Computed values

Crystal  Space group  System  Functional  Remark  Result
Cd0.857Ge0.143Te  F-43m  random alloy  r2SCAN+rVV10  -  alloy formation energy relative to the end members 6.3 meV/atom; mixing enthalpy interaction parameter 0.103 eV per shared site; density ρ 5.63 g/cm3; deviation from Vegard's law, (V − V$_{Vegard}$)/V$_{Vegard}$ -0.9 %
GdAl$_{x}$Sc$_{1-x}$O$_{3}$ (x = 0.25)  Pnma, no. 62  random-alloy phase  r2SCAN  -  alloy formation energy relative to the end members 19.0 meV/atom; mixing enthalpy interaction parameter 0.507 eV per shared site; total spin moment per atom 0.00 μ_B/atom; density ρ 6.80 g/cm3; deviation from Vegard's law, (V − V$_{Vegard}$)/V$_{Vegard}$ 0.4 %
Y$_{3.833}$In$_{2.167}$WO$_{12}$  R$\bar{3}$, no. 148  random-alloy phase  r2SCAN  -  alloy formation energy relative to the end members 11.4 meV/atom; mixing enthalpy interaction parameter 0.156 eV per shared site; density ρ 6.42 g/cm3; deviation from Vegard's law, (V − V$_{Vegard}$)/V$_{Vegard}$ 0.7 %
Ag$_{1-x}$Rh$_{x}$ (x = 0.254)  Fm$\bar{3}$m, no. 225  random-alloy phase  r2SCAN  -  alloy formation energy relative to the end members 145.3 meV/atom; mixing enthalpy interaction parameter 0.767 eV per shared site; density ρ 10.87 g/cm3; deviation from Vegard's law, (V − V$_{Vegard}$)/V$_{Vegard}$ -0.3 %
MgSi$_{x}$Ge$_{1-x}$P$_{2}$ (x = 0.5)  I$\bar{4}$2d, no. 122  random-alloy phase  r2SCAN  -  alloy formation energy relative to the end members 0.8 meV/atom; mixing enthalpy interaction parameter 0.013 eV per shared site; density ρ 2.64 g/cm3; deviation from Vegard's law, (V − V$_{Vegard}$)/V$_{Vegard}$ 0.0 %
(Sb$_{x}$Cr$_{1-x}$)$_{2}$S$_{3}$ (x = 0.875)  P1, no. 1  random-alloy phase  r2SCAN+rVV10  The cell didn't keep the structure that is given, since its atoms moved up to 1.2 Å from their sites, so its values are those of a distorted form  alloy formation energy relative to the end members 33.7 meV/atom; mixing enthalpy interaction parameter 0.771 eV per shared site; total spin moment per atom 0.15 μ_B/atom; density ρ 4.36 g/cm3; deviation from Vegard's law, (V − V$_{Vegard}$)/V$_{Vegard}$ 2.2 %
AgIn$_{x}$Sc$_{1-x}$O$_{2}$ (x = 0.733)  R$\bar{3}$m, no. 166  random-alloy phase  r2SCAN  -  alloy formation energy relative to the end members 12.2 meV/atom; mixing enthalpy interaction parameter 0.250 eV per shared site; density ρ 6.75 g/cm3; deviation from Vegard's law, (V − V$_{Vegard}$)/V$_{Vegard}$ 0.2 %
Pt$_{x}$Ir$_{1-x}$S$_{2}$ (x = 0.952)  P$\bar{3}$m1, no. 164  random-alloy phase  r2SCAN+rVV10  -  alloy formation energy relative to the end members 0.1 meV/atom; mixing enthalpy interaction parameter 0.006 eV per shared site; total spin moment per atom 0.00 μ_B/atom; density ρ 7.86 g/cm3; deviation from Vegard's law, (V − V$_{Vegard}$)/V$_{Vegard}$ -1.9 %
Gd$_{x}$Ca$_{1-x}$TiO$_{3}$ (x = 0.5)  Pnma, no. 62  random-alloy phase  r2SCAN+U  -  alloy formation energy relative to the end members -3.0 meV/atom; mixing enthalpy interaction parameter -0.059 eV per shared site; total spin moment per atom 0.60 μ_B/atom; density ρ 5.60 g/cm3; deviation from Vegard's law, (V − V$_{Vegard}$)/V$_{Vegard}$ 0.2 %
Mn$_{x}$Fe$_{1-x}$SiO$_{3}$ (x = 0.25)  P2$_{1}$/c, no. 14  random-alloy phase  r2SCAN+U  -  alloy formation energy relative to the end members 1.2 meV/atom; mixing enthalpy interaction parameter 0.033 eV per shared site; density ρ 3.92 g/cm3; deviation from Vegard's law, (V − V$_{Vegard}$)/V$_{Vegard}$ 0.0 %
Fe$_{x}$Co$_{1-x}$Si (x = 0.5)  P2$_{1}$3, no. 198  random-alloy phase  r2SCAN  -  alloy formation energy relative to the end members -1.0 meV/atom; mixing enthalpy interaction parameter -0.008 eV per shared site; total spin moment per atom 0.00 μ_B/atom; density ρ 6.62 g/cm3; deviation from Vegard's law, (V − V$_{Vegard}$)/V$_{Vegard}$ -0.2 %
Ga$_{x}$As$_{1-x}$P (x = 0.633)  F$\bar{4}$3m, no. 216  random-alloy phase  r2SCAN  The cell didn't keep the structure that is given, since its atoms moved up to 0.9 Å from their sites and it was strained by 7%, so its values are those of a distorted form  alloy formation energy relative to the end members -0.7 meV/atom; mixing enthalpy interaction parameter -0.006 eV per shared site; density ρ 4.02 g/cm3; deviation from Vegard's law, (V − V$_{Vegard}$)/V$_{Vegard}$ -1.9 %
GdNi0.75Fe0.25O3  Pnma  random alloy  r2SCAN+U  -  alloy formation energy relative to the end members 5.1 meV/atom; mixing enthalpy interaction parameter 0.135 eV per shared site; total spin moment per atom 1.80 μ_B/atom; density ρ 7.91 g/cm3; deviation from Vegard's law, (V − V$_{Vegard}$)/V$_{Vegard}$ 0.3 %
Co$_{1-x}$Rh$_{x}$ (x = 0.254)  Fm$\bar{3}$m, no. 225  random-alloy phase  r2SCAN  -  alloy formation energy relative to the end members 25.1 meV/atom; mixing enthalpy interaction parameter 0.132 eV per shared site; total spin moment per atom 1.67 μ_B/atom; density ρ 9.84 g/cm3; deviation from Vegard's law, (V − V$_{Vegard}$)/V$_{Vegard}$ 2.6 %
Mn0.25Co0.75Pt3  Pm-3m  random alloy  r2SCAN  -  alloy formation energy relative to the end members 3.7 meV/atom; mixing enthalpy interaction parameter 0.080 eV per shared site; total spin moment per atom 0.88 μ_B/atom; density ρ 18.27 g/cm3; deviation from Vegard's law, (V − V$_{Vegard}$)/V$_{Vegard}$ 0.1 %
LaGdO$_{3}$  P$\bar{3}$m1, no. 164  random-alloy phase  r2SCAN  -  alloy formation energy relative to the end members 12.1 meV/atom; mixing enthalpy interaction parameter 0.121 eV per shared site; density ρ 7.46 g/cm3; deviation from Vegard's law, (V − V$_{Vegard}$)/V$_{Vegard}$ 0.2 %
LuV$_{x}$Cr$_{1-x}$O$_{3}$ (x = 0.75)  Pnma, no. 62  random-alloy phase  r2SCAN+U  -  alloy formation energy relative to the end members 1.6 meV/atom; mixing enthalpy interaction parameter 0.044 eV per shared site; total spin moment per atom 0.45 μ_B/atom; density ρ 8.37 g/cm3; deviation from Vegard's law, (V − V$_{Vegard}$)/V$_{Vegard}$ 0.0 %
Sr(O$_{1-x}$N$_{x}$)$_{2}$ (x = 0.25)  I4/mmm, no. 139  random-alloy phase  r2SCAN  -  alloy formation energy relative to the end members 120.3 meV/atom; mixing enthalpy interaction parameter 0.962 eV per shared site; total spin moment per atom 0.00 μ_B/atom; density ρ 4.44 g/cm3; deviation from Vegard's law, (V − V$_{Vegard}$)/V$_{Vegard}$ 3.4 %
V0.25In1.75O3  R-3c  random alloy  r2SCAN+U  -  alloy formation energy relative to the end members 18.5 meV/atom; mixing enthalpy interaction parameter 0.423 eV per shared site; density ρ 7.00 g/cm3; deviation from Vegard's law, (V − V$_{Vegard}$)/V$_{Vegard}$ 0.1 %
(Ni$_{x}$Rh$_{1-x}$)$_{2}$Si (x = 0.75)  Pnma, no. 62  random-alloy phase  r2SCAN  -  alloy formation energy relative to the end members -5.4 meV/atom; mixing enthalpy interaction parameter -0.043 eV per shared site; density ρ 8.13 g/cm3; deviation from Vegard's law, (V − V$_{Vegard}$)/V$_{Vegard}$ 1.5 %
HfS0.222Se1.778  P-3m1  random alloy  r2SCAN+rVV10  -  alloy formation energy relative to the end members 1.0 meV/atom; mixing enthalpy interaction parameter 0.016 eV per shared site; density ρ 7.23 g/cm3; deviation from Vegard's law, (V − V$_{Vegard}$)/V$_{Vegard}$ 0.2 %
Ta$_{1-x}$W$_{x}$ (x = 0.75)  Im$\bar{3}$m, no. 229  random-alloy phase  r2SCAN  -  alloy formation energy relative to the end members -78.9 meV/atom; mixing enthalpy interaction parameter -0.421 eV per shared site; density ρ 18.62 g/cm3; deviation from Vegard's law, (V − V$_{Vegard}$)/V$_{Vegard}$ -0.6 %
Al$_{x}$Ru$_{1-x}$P (x = 0.867)  F$\bar{4}$3m, no. 216  random-alloy phase  r2SCAN  -  alloy formation energy relative to the end members 98.8 meV/atom; mixing enthalpy interaction parameter 1.709 eV per shared site; density ρ 2.78 g/cm3; deviation from Vegard's law, (V − V$_{Vegard}$)/V$_{Vegard}$ 0.5 %
Al$_{3}$RuC$_{3}$  R$\bar{3}$m, no. 166  random-alloy phase  r2SCAN  -  alloy formation energy relative to the end members 181.3 meV/atom; mixing enthalpy interaction parameter 1.692 eV per shared site; density ρ 4.45 g/cm3; deviation from Vegard's law, (V − V$_{Vegard}$)/V$_{Vegard}$ 1.3 %